First-principles data

With BEEF-vdW, we obtain for Li1 Mn1 O1 P1 (space group Pmma) a formation energy of -1.18 eV/atom.

With MS-B86bl, we obtain for Cu3 Ni5 (space group Cmmm) a DOS within ~0.2 eV of E$_F$ of 0.841 states/eV per atom, a spin polarisation in the vicinity of the Fermi level of -57.15 % and a highest spin moment of any atom of 0.618 μ_B.

With hybrid DFT (HSE06), we obtain for Ni3PtAg5 (space group Imm2) (no spin) a DOS within ~0.4 eV of E$_F$ of 0.517 states/eV per atom.

With hybrid DFT (HSE06), we obtain for In4AlPSb4 (space group R3m) (remark: doubtful: it includes the strain energy of another functional's geometry) a formation energy of -0.24 eV/atom.

Calculations on I5 Li1 Na4 (space group R$\bar{3}$m) (-1% (11$\bar{2}$0) biaxial strain) with hybrid DFT (HSE06) yield a calculated smallest valence-to-conduction band gap at the same k-point of 4.691 eV, an energy relative to the unstrained structure of 0.359 meV per atom and a mean in-plane normal stress in the tension-positive convention of -0.308 GPa.

With PET-OMat-S (machine-learned potential), we obtain for La2TiAlSe6 (space group Fm-3m) (remark: without LO-TO splitting) a highest Γ-point phonon frequency of 317 cm^-1.

Calculations on RuCo4NiAl2 (space group R-3m) with BEEF-vdW (remark: doubtful: it includes the strain energy of another functional's geometry) yield a formation energy of -0.19 eV/atom.

Calculations on Co3GaC (space group Pm-3m) with hybrid DFT (HSE06) yield a lowest zone-center optical phonon frequency (negative if imaginary) of 164.9 cm^-1.